DFT results

Compound, Space group, System, Method, Remark, Result
polar Pca2₁ phase of HfO2 with 3.12 cat.% Sr and 6.25 cat.% Ta, -, "fully relaxed, single Hf29Ta2SrO64 SQS", HSE, -, "direction-averaged clamped-strain static permittivity 21.8; ε11^S (static, a = long axis) 19.2; ε22^S (static) 24.0; ε33^S (static, polar axis c) 22.2"
aqueous-phase Ge–O bond cleavage by H2O in the Ge(OH)3-OSiH3 model cluster for the oxide of SiGe, -, "neat H₂O, associative path, 6 added explicit H₂O", PBE0-D3(BJ)/SMD//B3LYP-D4, this method missed its lab check, Gibbs free energy of activation ΔG‡ at 25 °C for the greatest climb from the reactants or any previously reached minimum 41.6 kJ/mol; per-bond log10 TST rate (rate in s⁻¹) in water alone at T = 25 °C 5.5
amorphous In-Ga-Zn oxide (In:Ga:Zn = 4:1:1), -, "In atom (with a share of the trapped electrons; neighbours O at 2.06, 2.20, 2.25 and 2.38 Å; nearest metal In at 2.92 Å; 1.62 Å from the defect) at an O vacancy with one H 4.1 Å away (charge -1; as H on metal; the missing O was bonded to 3 In and 1 Ga; the metals nearest to the vacant site are In at 1.6 Å, In at 1.7 Å, In at 2.5 Å, In at 3.3 Å and In at 3.4 Å)", r2SCAN ΔSCF, "not checked against measurements; a learned potential made the glass; it may ionize in a larger cell; metals trap two of the electrons, and in HSE06 such forms are almost never as stable as charge +1; without the cell's charged background, about 0.2 eV higher per unit of positive charge", In 3d BE shift vs. mean In BE of the defect-free film -0.79 eV
clean (10-10) face of InN, -, "neutral B atom on In's site, surface cell area 1.61 nm²", r2SCAN+rVV10, this method missed its lab check, "ΔE_seg from layer 6 to the surface layer, negative when the atom prefers the surface layer -2.55 eV; E_seg (layer 6 → layer 2), negative if favorable -1.01 eV; energy change on moving the atom from the sixth layer to the third layer -0.21 eV; E_seg, 6th → 4th layer (negative if favorable) -0.17 eV"
amorphous In-Zn-O with In:Zn = 2:1, -, "O atom (bonded to 3 In; 2.82 Å from the defect) at an O vacancy (charge +2; the missing O was bonded to 3 In and 1 Zn; nearest metals In at 2.3 Å, Zn at 2.4 Å, In at 2.7 Å, In at 2.8 Å and In at 3.0 Å)", HSE06 on r2SCAN geometries, such values missed their lab check; a learned potential made the glass; includes a lasting rearrangement of the glass, ¹⁷O C_Q 4.42 MHz
clean AlN(10-10) surface, -, "N atom (in C5H16NSi2; bonded to H and 2 Si, and to Al of the surface) of reacted SiMe3(NHSiMe3) (split into C5H16NSi2 (on Al and N) and CH3 (on Al)), at a coverage of 0.59/nm²", r2SCAN ΔSCF on r2SCAN+rVV10 geometries, not checked against measurements; other products may be lower, N 1s core-level binding energy shift relative to N bonded to H and 2 Si in SiMe3(NHSiMe3) vapor 0.87 eV; initial-state part of the N 1s shift (relative to N bonded to H and 2 Si in gaseous SiMe3(NHSiMe3)) 2.17 eV; final-state (screening) part of the N 1s shift (relative to N bonded to H and 2 Si in gaseous SiMe3(NHSiMe3)) -1.30 eV
bare Mo(110), -, "band of the rock of CH3 bonded to C (mixed with the skeletal bend at CH bonded to two C and N; the 7th highest in wavenumber of 8 such; one mode per cell) at the reacting site after the step SiH3(NiPr2) → SiH3* + NiPr2*, 1.1 nm² cell", GGA-PBEsol, such values missed their lab check in r2SCAN+rVV10; the product may have lower forms, harmonic frequency 399 1/cm
cubic GaP, -, "pair made of a P monovacancy and the H interstitial (V_P–H_i), charge -1, spin 1/2, about Cs symmetry, nucleus: Ga with 4 P at 2.36 to 2.37 Å, 3.96 Å from the atom with the most spin, mean of 2 alike", PBEsol on HSE06 geometries, the isotropic part lacks core polarization, A_iso(⁶⁹Ga) 104 MHz; ⁶⁹Ga anisotropic hyperfine parameter b (A∥ = a + 2b) 4.65 MHz
[Co(C2H8N2)2(H2O)2]³⁺(aq), -, "octahedral, singlet, ligand bound by 4 amine N; ligand, in any protonation state: ethylenediamine", ωB97M-V/SMD//B3LYP-D4 with no outer waters, -, E_HOMO -11.676 eV; orbital energy of the possibly diffuse LUMO -0.342 eV; ΔG_solv (implicit solvent) -1789.0 kJ/mol; dipole moment μ about the centre of mass 3.91 D
monoclinic ZrO2, P21/c, "C on O's site next to Mg on Zr's site, charge 0, spin 1, on the O site with 3 Zr at a mean 2.09 Å, about C1 symmetry, nucleus: O with 3 Zr at 2.15 to 2.21 Å and 1 Mg at 2.27 Å, 2.7 Å from the atom with the most spin", HSE, -, ¹⁷O Fermi contact term -9.24 MHz; ¹⁷O dipolar hyperfine coupling T (A∥ = a_iso + 2T) -2.28 MHz; nuclear quadrupole coupling constant of ¹⁷O 0.91 MHz; EFG asymmetry parameter η 0.89; ∫(ρ↑ − ρ↓) dV over the atom's Voronoi cell 0.038 electrons; atomic s spin population ρs (PAW sphere) 0.002 electrons
ZnEt2 adsorbed on bare Ru(10-10), -, "coverage 1.09 per nm², intact", rev-vdW-DF2, "the same calculation in r2SCAN+rVV10 missed its lab check; at best metastable, as a reacted form is lower in r2SCAN+rVV10", adsorption energy (negative if bound) -2.53 eV
wurtzite GaN, P63mc, "Zn on Ga's site next to a vacancy of N, net spin 0 μB at charge +2 and 1 μB at charge +1", HISS, one charge is never the lowest (negative U); this method missed its lab check, (+2/+1) thermodynamic transition level above the valence band edge 1.43 eV; (+2/+1) thermodynamic transition level below the conduction band edge 2.62 eV
sapphire (Al2O3), -, "pair made of a Ga-for-Al substitution and an Al monovacancy (Ga_Al–V_Al), charge -2, spin 1/2, about C1 symmetry, nucleus: Al with 6 O at 1.83 to 2.00 Å, 2.0 Å from the atom with the most spin", HSE, the isotropic part lacks core polarization, isotropic ²⁷Al HFCC -11.5 MHz; ²⁷Al anisotropic hyperfine constant b (A∥ = a + 2b) 0.97 MHz
TaC, Fm-3m, "free-standing 0.47 nm thick (110) film, 3 atomic layers, 300 K, current along [001]", RPBE on rescaled r2SCAN geometries, not checked against measurements, width-normalised ballistic conductance for a chemical potential shift of -0.2 eV 4.13 G₀/nm; width-normalised ballistic conductance for a chemical potential shift of -0.1 eV 3.74 G₀/nm; width-normalised ballistic conductance for a chemical potential shift of +0.1 eV 3.54 G₀/nm; width-normalised ballistic conductance for a chemical potential shift of +0.2 eV 3.53 G₀/nm
amorphous In-Ga oxide (In:Ga = 2:1), -, "O atom (bonded to 4 In; 3.78 Å from the defect) at interstitial H (charge -1; as a hydroxyl; nearest metals In at 2.5 Å, Ga at 2.7 Å, In at 2.8 Å, In at 2.8 Å and Ga at 2.9 Å)", r²SCAN, "such values missed their lab check; a learned potential made the glass; it may ionize in a larger cell; metals trap two of the electrons, and in HSE06 such forms are almost never as stable as charge +1; includes a lasting rearrangement of the glass", ¹⁷O C_Q -2.42 MHz; EFG asymmetry parameter η 0.43
β-Ga2O3, C2/m, "N on O's site next to Zr on Ga's site, in its lowest form at each charge", HSE, the pair may not be bound; the supercell may bias an open shell's anisotropy; its two charges lie on unlike sites or axes; not checked against measurements, ε(+1/0) − E_VBM at ΔV/V = -1.5% (hydrostatic) 1.706 eV; ε(+1/0) − E_VBM at ΔV/V = +1.5% (hydrostatic) 1.690 eV; ε(+1/0) − E_VBM at -2% biaxial (001) strain 1.634 eV; ε(+1/0) − E_VBM at +2% biaxial (001) strain 1.675 eV; ε(+1/0) − E_VBM under [100] uniaxial stress at -1% strain 1.686 eV; ε(+1/0) − E_VBM under [100] uniaxial stress at +1% strain 1.707 eV